Computed values

breakup of surface-bound (CH₃)₂NNH₂ into adsorbed N(CH₃)₂ and NH₂ fragments on the (110) face of molybdenum already carrying 3.6 PF₃ per square nanometer, surface cell area 1.12 nm² by rev-vdW-DF2 => N–N distance at the transition state (breaking bond) 1.91 Å, imaginary frequency of the transition state (magnitude, rigid slab) 497 1/cm, net Bader charge of the adsorbate at the transition state -0.12 e, zero-point energy correction to the forward activation energy -0.12 eV